| Compound | Space group | Case | Method | Remark | Result |
|---|---|---|---|---|---|
| α-quartz SiO2 | P3221 | C on O's site next to C on Si's site, charge +2, C1 symmetry, local vibrational mode: the 2nd highest of 4, mainly a stretch of O-C | r2SCAN | its lab check passed, but had no case like this | harmonic wavenumber 1554 cm^-1; wavenumber ν̃ in the harmonic approximation with both defect C atoms labelled with C-13 instead of C-12 1519 cm^-1; harmonic wavenumber after ¹⁶O → ¹⁸O isotopic substitution of one oxygen atom 1.25 Å from the defect's carbon 1520 cm^-1 |
| wurtzite OZn | P63mc | interstitial H, charge +1, C3v symmetry, local vibrational mode: the 3rd highest of 3, mostly of atoms other than the defect's H, in a phonon gap | r2SCAN | its lab check passed, but had no case like this | harmonic wavenumber 335 cm^-1; harmonic wavenumber with deuterium substituted for the hydrogen atom of the defect 328 cm^-1; harmonic wavenumber after ¹⁶O → ¹⁸O isotopic substitution of one oxygen atom 0.97 Å from the defect's hydrogen 322 cm^-1 |
| α-Al2O3 | R-3c | N on O's site next to a vacancy of Al, charge +4, C1 symmetry, local vibrational mode: the highest of 3, mainly a stretch of O-N | PBEsol at r²SCAN's lattice | its lab check passed, but had no case like this | harmonic wavenumber 1555 cm^-1 |
| hydroxylated (-111) surface of monoclinic HfO2 with 2.3 terminal OH/nm² and 2.3 bridging OH/nm² | - | band of the rock of CH3 bonded to C (mixed with the twist of CH2 bonded to C and Zn; wag of CH2 bonded to C and Zn; the lower in wavenumber of 2 such; 2 modes per cell) at the reacting site after the step O-H* + ZnEt2 → O-ZnEt* + C2H6, simulation cell of 1.3 nm² | PBEsol | such values missed their lab check in r2SCAN+rVV10; the product may have lower forms | intensity-weighted average harmonic wavenumber 907 cm^-1 |